Calculated properties

Compound & System & Theory & Result \\
\hline
gaseous ReH3⁺ & quartet, cation of: rhenium trihydride & ωB97X-D3(BJ) & r(Re-H) (center to ligand) 1.625 Å; H-Re-H bond angle (min.) 94 degrees; largest H–Re–H bond angle 95 degrees \\
gaseous ReH & name: rhenium monohydride & ωB97X-D3(BJ) & distance between the rhenium and hydrogen atoms 1.638 Å \\